Computed values

We ran DFT (PBE) on rhombohedral ordered In₀.₇₅Al₀.₂₅As [R3m] (-0.75% biaxial strain in the (0001) plane) and found that its lattice constant a is 4.262 Å, its lattice constant c is 42.30 Å, its density is 5.024 g/cm³, its mean distance to the nearest neighbour is 2.590 Å, its shortest distance from As to its first shell of neighbours is 2.477 Å and its longest distance from As to its first shell of neighbours is 2.687 Å.
We ran DFT (LDA) on rhombohedral Sb₂SeTe₂ [R3̄m] (on the lattice of Ga2SeTe2) (remark: doubtful) and found that its density of states within about 0.2 eV of the Fermi level is 0.063 states/eV per atom.
We ran Stillinger-Weber (force field) on trigonal ordered HgS₀.₅Se₀.₅ [P3m1] (+2% uniaxial strain along [0001], other dimensions held) (remark: without LO-TO splitting) and found that its highest zone-center phonon is 332 cm-1.
We ran DFT (PBE) on hexagonal Y₂SSe₂ [P6̄m2] and found that its volume is 30.1 Å³/atom.